Calculated properties

With r2SCAN, we obtain for Al diffusion along the Si-terminated 3C-SiC(111)/Cu(111) coincidence interface (periodic interface cell with 13:9 surface cells, 13.9° between the lattices, SiC strain -1.4% × -1.4%) (remark: this method missed its lab check; an idealized interface) a ΔE_seg (reference: most stable solute site in bulk Cu, negative = segregation favored) of 0.03 eV.
With r2SCAN, we obtain for a complex of nitrogen on the boron site and an interstitial hydrogen atom (N_B–H_i) in hexagonal BN (at the measured lattice, charge 0, Cs symmetry, atom: the defect's N, with 2 N as neighbours) an Einstein frequency along the stiffest axis (all other atoms fixed) of 785 cm^-1, an Einstein wavenumber along the intermediate principal axis (all other atoms fixed) of 741 cm^-1 and an Einstein wavenumber along the softest principal axis (all other atoms fixed) of 457 cm^-1.
With ωB97M-V/SMD//B3LYP-D4, we obtain for the second transition state in the aqueous cleavage of the B-O bond of B(OH)2-OSi(OH)3 (a cluster model of borosilicate glass) by F⁻ (no further explicit waters, etchant at 1 mol/L, associative path; at this point: B-O breaks) a WBI(B–O_leaving) of 0.13, an intrinsic atomic orbital (IAO) charge on the B center of 1.02 e and an IAO charge on the leaving O of -1.17 e.
With RPBE//rev-vdW-DF2, we obtain for the reaction Mo(C6H6)2* → Mo(cyclo[CCHCHCHCHCH])(C6H6)* + H* on Si-terminated tetragonal MoSi2(112) (remark: the barrier may be too low, as DFT didn't follow the whole path; the barrier may be far too high, as the top wasn't joined to the reactant; no saddle, as the path falls straight to the products; the reactant is unbound in this method, so this means little) an E_a along the proposed path (from the adsorbed reactant) of 0.61 eV.
Calculations on Cp adsorbed on Si-terminated TaSi2(10-12) precovered with 15.7 Si per nm² (cell cross-section 1.53 nm^2) with rev-vdW-DF2 (remark: the layer has a lower arrangement that the search missed; the layer is metastable) yield an adsorbate net charge from Bader charge analysis of -1.69 e, a work function change upon adsorption, ΔΦ of -0.39 eV and a wavenumber of the stiffest harmonic adsorbate mode of 3107 cm^-1.
Calculations on an unsupported 6-cation-layer HfO2 (010) slab cleaved from the antipolar Pbca phase (orientation given for a 10.0 × 5.2 × 5.0 Å bulk cell, each surface with 2 NH in place of 2 O per 50 Å²) with r2SCAN on r2SCAN+rVV10 geometries (remark: not checked against measurements; the bare film is only metastable) yield a reaction energy ΔE per replacement of O with NH on the pristine film, consuming NH3 and releasing H2O (negative if favourable) of 0.909 eV.
Calculations on a complex of oxygen on the sulfur site and titanium on the molybdenum site (OS–TiMo) in 2H-MoS2 (P63/mmc, hexagonal) (2H polytype, at the measured lattice, charge -2, Cs symmetry, local vibrational mode: the highest of 3) with PBEsol yield a harmonic vibrational wavenumber of 539 cm^-1.
Calculations on As on C's site next to interstitial C in C (Fd-3m) (charge +2, spin 1/2, about Cs symmetry, nucleus: C with 4 C at 1.35 to 1.55 Å, 2.3 Å from the atom with the most spin) with DD-PBE0 on HSE06 geometries yield a ¹³C isotropic hyperfine parameter a_iso of 34.3 MHz, a dipolar part of the ¹³C hyperfine interaction, (A∥ − A_iso)/2 of 3.53 MHz and a net unpaired spin inside the atomic Voronoi polyhedron of 0.022 electrons.
Calculations on a free-standing (0001) film of 6 cation layers cut from wurtzite (P63mc) ZnO (2×2 cell, with 3 × (NH2⁻ added on the positive face and H⁺ added on the negative face) per 36 Å² cell) with r2SCAN on r2SCAN+rVV10 geometries (remark: not checked against measurements; the relaxation didn't fully converge; unsure, as the film's gap is nearly or fully closed in r2SCAN+rVV10; sensitive to the arrangement of H) yield a vacuum level of the positively polarized surface relative to the negatively polarized surface of 2.57 eV.
With HSE06, we obtain for carbon on the lanthanum site (CLa) in cubic La2O3 (substitutional on Wyckoff letter d (multiplicity 24), surrounded by 6 oxygen atoms averaging 2.45 Å away) (remark: r2SCAN misplaces the host's 4f levels; a lower state may be missing; the host's gap may be too narrow; this method missed its lab check) a (-1/+1) CTL above the VBM of 3.56 eV and a (-1/+1) CTL below the CBM of 1.39 eV.
With r2SCAN, we obtain for a complex of nitrogen on the oxygen site and nitrogen on the oxygen site (NO–NO) in bixbyite Y2O3 (minimum-energy configuration at every charge state) (remark: the supercell may bias an open shell's anisotropy; not checked against measurements) a lowest principal value of the elastic dipole tensor for q = +2, E_F = E_VBM (positive = expansive) of 0.7 eV, an intermediate principal value of the force dipole tensor (elastic dipole, positive for dilation of the crystal) in the +2 charge state, E_F at the valence band top of 6.6 eV and a highest principal component of the elastic dipole tensor, P_max (charge state +2, Fermi level at the valence band maximum, positive for expansion of the host) of 11.3 eV.
With B3LYP-D4/C-PCM, we obtain for transition state 2 for oxidative attack of aqueous H2O2 on the Si-Si bond of the Si model cluster SiH2(SiH3)-SiH3 (6 further explicit waters, etchant at 1 mol/L, multistep oxidation; at this point: Si-O forms, Si-Si breaks, O-O breaks and H transfer) a Si-Si bond distance (bond to the leaving group) of 2.462 Å, an imaginary frequency magnitude of 553 cm^-1, a forming Si–O bond distance of 2.602 Å and an angle θ between the incipient bond and the bond to the leaving group (LG) of 42 °.
With PBE0-D3(BJ)//ωB97X-D3(BJ), we obtain for the gas-phase formation of TaH3F2 and SiH3F from TaH2F3 and SiH4 via ligand exchange (remark: not checked against measurements) a ΔH‡ (298 K, singlet path, vs. separated reactants) of 53.8 kJ mol⁻¹.
Calculations on HF-induced splitting of SiF3-NHCH3 (SiCN model cluster) at its Si–N bond under aqueous conditions (microsolvated by 3 extra waters, 1 mol/L etchant, associative route) with ωB97M-V/C-PCM//B3LYP-D4 (remark: this method missed its lab check) yield a Gibbs energy of TS4 with respect to the separated reactants at 25 °C, step with Si-N bond scission and 3 H transfers of 0.5 kJ mol⁻¹ and a Gibbs free energy of the product complex relative to the separated reactants at 25 °C of -104.3 kJ mol⁻¹.
Calculations on substitutional Ga on an Hf site near the amorphous HfO2/amorphous InGa3Zn2O8 interface (interface 2, depth 1.5 Å into a-HfO2, 6 oxygen neighbors) with HSE06 (remark: one site in one model; involves a charge at which the stack's own anions bond to each other; this method missed its lab check; includes rebonding) yield a total mass-weighted displacement, +1/-1 of 9.0 amu^½ Å.
With HSE06 on r2SCAN geometries, we obtain for an O atom (bonded to 4 In; 2.77 Å from the defect) at interstitial H (charge -1; as a hydroxyl; nearest metals In at 2.6 Å, Ga at 2.6 Å, In at 2.6 Å, In at 2.6 Å and Ga at 2.9 Å) in amorphous In-Ga-Zn-O (In:Ga:Zn = 3:2:1) (remark: such values missed their lab check; a learned potential made the glass; it may ionize in a larger cell; metals trap two of the electrons, and in HSE06 such forms are almost never as stable as charge +1) a ¹⁷O C_Q of 1.37 MHz.
With RPBE//rev-vdW-DF2, we obtain for SiH3N(CH3)2(ads) → SiH2N(CH3)2(ads) + H(ads) over Cl-precovered (7.2 per nm²) Ru/Si-terminated RuSi(110) of the CsCl type (cell cross-section 0.97 nm^2) (remark: the barrier may be too high, as the path starts above the reactants' lowest state; the surface itself rearranges; the layer rearranges into a higher form than its reference, and a lower one may exist) an apparent activation energy relative to the gas-phase reactant of 0.85 eV and a difference in gas-referenced transition-state energy between the covered and clean surfaces (covered − clean) of 1.57 eV.
With HSE06 on r2SCAN geometries, we obtain for an O atom (bonded to 2 Ga and 1 Zn; 3.08 Å from the defect) at an O vacancy (charge +2; the missing O was bonded to 3 Ga; nearest metals Ga at 2.0 Å, Ga at 2.5 Å, Ga at 3.1 Å, Ga at 3.5 Å and Ga at 3.5 Å) in gallium zinc oxide (amorphous, 2 Ga per 1 Zn) (remark: such values missed their lab check; a learned potential made the glass) a ¹⁷O C_Q of 6.22 MHz.
With HSE06 on r2SCAN geometries, we obtain for an O atom (bonded to 4 Zn; 2.93 Å from the defect) at an O vacancy (charge 0; the missing O was bonded to 4 Zn; nearest metals Zn at 1.2 Å, Zn at 1.5 Å, Zn at 2.6 Å, Zn at 3.0 Å and Zn at 3.0 Å) in indium zinc oxide (amorphous, 1 In per 3 Zn) (remark: such values missed their lab check; a learned potential made the glass; it may ionize in a larger cell; includes a lasting rearrangement of the glass) a ¹⁷O C_Q of -2.57 MHz.
With HSE06, we obtain for Se on Si's site next to interstitial H in diamond cubic Si (Fd-3m) (charge 0, spin 1/2, about C3v symmetry, nucleus: Se with 3 Si at 2.45 Å, part of the defect, 2.45 Å from the atom with the most spin) (remark: the cell is far too small for this state; the isotropic part lacks core polarization; in a test radical the isotropic part was over 25% off the all-electron value) a ⁷⁷Se isotropic hyperfine constant a_iso of 873 MHz and an anisotropic ⁷⁷Se hyperfine coupling constant b (A∥ = a + 2b) of 19.8 MHz.
Calculations on barium on the zinc site (BaZn) in zinc blende ZnS (F-43m, cubic) with r2SCAN with HSE06 band edges (remark: a charge may not be stable; the host's gap may be too narrow) yield a (+1/+2) CTL above the VBM of 0.07 eV and a (+1/+2) CTL below the CBM of 3.31 eV.
With r2SCAN, we obtain for an O atom (bonded to 1 In and 2 Ga; 2.98 Å from the defect) at an O vacancy with one H 2.1 Å away (charge -1; as H on metal; the missing O was bonded to 2 In, 1 Ga and 1 Zn; the metals nearest to the vacant site are In at 1.3 Å, In at 2.1 Å, Ga at 2.3 Å, Zn at 2.7 Å and Ga at 3.4 Å) in amorphous InGaZnO4 generated with a cooling rate of 3 K/ps (remark: such values missed their lab check; a learned potential made the glass; metals trap two of the electrons, and in HSE06 such forms are almost never as stable as charge +1) a ¹⁷O C_Q of 3.81 MHz and an asymmetry parameter η of the electric field gradient tensor of 0.45.
With ωB97M-V/SMD//B3LYP-D4, we obtain for the aqueous reaction with reactants Br2 and Zn(OH)(SeH)(H2O)2 and products ZnBr(OH)(H2O)2 and SeHBr (non-ionized species at 1 mol·L⁻¹ in pure water, solvent not modeled explicitly) (remark: checked against only a few measurements) a Gibbs free energy of reaction at 25 °C of -122.8 kJ mol⁻¹ and a change in electronic energy on reaction of -121.9 kJ mol⁻¹.
With r2SCAN molecular dynamics, we obtain for one impact of a neutral 15 eV Ar atom on chlorine-terminated Si0.5Ge0.5 (100) in the 2×1 reconstruction with singly capped dimer atoms (normal incidence, aimed 0.1 Å from the highest atom (Cl), path passing 0.10 Å from Cl 2.0 Å above the top and 0.75 Å from Ge at the top, slab at 0 K) (remark: not checked against measurements; one trajectory, not a mean) a number of substrate bonds left broken of 0.00.
Calculations on CHOH adsorbed on Mo(321) precovered with 7.2 Cl per nm² (1.11 nm² cell) with RPBE//rev-vdW-DF2 (remark: the same calculation in rev-vdW-DF2 missed its lab check on clean surfaces) yield a reaction energy to form it from the gases CH4, H2O and H2 of 2.20 eV and an adsorption energy penalty vs. the clean surface (positive = weaker binding) of 0.47 eV.
With TASK, we obtain for substitutional Ga on an Hf site near the amorphous HfO2/amorphous InGaZn4O7 interface (interface 2, depth 1.2 Å into a-HfO2, 6 oxygen neighbors) (remark: one site in one model; involves a charge at which the stack's own anions bond to each other; not converged with the cell's size; the same calculation in HSE06 missed its lab check) a thermodynamic transition level ε(+1/-1) relative to the valence band maximum of amorphous InGaZn4O7 of 0.40 eV.
Calculations on the reaction N2O* → N2* + O* on Ru(0001) precovered with 1.3 dmpd per nm² (1.59 nm² cell, dmpd: 2,4-dimethylpentadienyl) with optB88-vdW//rev-vdW-DF2 (remark: not checked against measurements) yield an energy of reaction with all species adsorbed separately of -2.57 eV.
Calculations on hydrogen on the phosphorus site (HP) in ordered Ga0.25Al0.75P (P-43m, cubic) (alloy with an ordered atomic arrangement) with HSE06 (remark: a charge may not be stable) yield a (-1/0) CTL above the VBM of 2.16 eV, a (-1/0) CTL below the CBM of 0.15 eV, a (-2/-1) CTL above the VBM of 2.20 eV and a (-2/-1) CTL below the CBM of 0.11 eV.
Calculations on a Hf atom (bonded to 5 O at 1.90 to 2.12 Å; 2.2 Å from the defect's centre; 5.2 Å into the amorphous HfO2 from the interface) at an O vacancy (charge +2; 3.1 Å into the amorphous HfO2 from the interface) in a stack of a-HfO2/1L-MoS2 heterostructure with r2SCAN ΔSCF on HSE06+D3(BJ) geometries (remark: atoms' shifts narrowly missed their lab check; one small model of the interface; the frozen core made Hf's shifts 21% too large in test molecules) yield a Hf 4f binding energy shift relative to the average inside the defect-free amorphous HfO2 of 0.66 eV.
Calculations on a bilayer of GaSe-type Ga2SSe (S-Ga-Ga-Se from the bottom) on H-MoTe2 in AbA BaaB stacking (registry given bottom first, anions in caps, strained to a shared lattice constant a) with r2SCAN+rVV10 (remark: not checked against measurements) yield a perpendicular distance between facing atomic planes of neighbouring layers of 3.402 Å, a Δφ (electrostatic potential in vacuum, above minus below) of 241.7 mV, a frequency of the shearing vibration between rigid layers of 14.2 cm^-1, an ω_LBM (rigid layers) of 26.0 cm^-1 and an interlayer electron transfer (bottom to top) of -0.28 ×10¹² cm⁻².
With transition-state theory on r2SCAN+rVV10, we obtain for one Ar atom in amorphous Zr2Al2O7 (at one cell's bottleneck, in a ring of 6 Zr and 6 O atoms, centred 1.05 Å from the nearest atom of the undisturbed glass, closest contact Ar to O 2.49 Å) (remark: not checked against measurements; a learned potential made the glass; bonds of the glass change; one of the path's saddles is unconfirmed, so the barrier may be too low; a lower path may be missing; uncertain by an order of magnitude or more; a real film may be far more permeable) a log10 of that cell's dilute-gas permeability in mol/(m s Pa) at 25 °C of -132.1, a log10 of that cell's dilute-gas permeability in mol/(m s Pa) at 200 °C of -88.6 and a log10 of that cell's dilute-gas permeability in mol/(m s Pa) at 400 °C of -66.6.
With r2SCAN, we obtain for an O atom (bonded to 2 In and 1 Zn; 2.96 Å from the defect) at an O vacancy holding one H (charge -1; as H on metal; the missing O was bonded to 2 In and 2 Zn; nearest metals Zn at 1.8 Å, In at 2.3 Å, In at 2.4 Å, Zn at 2.7 Å and Zn at 3.6 Å) in indium zinc oxide (amorphous, 1 In per 5 Zn) (remark: not checked against measurements; a learned potential made the glass; it may ionize in a larger cell; metals trap two of the electrons, and in HSE06 such forms are almost never as stable as charge +1; without the cell's charged background, about 0.2 eV higher per unit of positive charge; with the core hole its sign may differ) an initial-state O 1s core-level binding energy shift relative to the O average in the defect-free film of -0.41 eV and an O 1s binding energy shift in the initial-state approximation, relative to the same atom without the defect of 0.05 eV.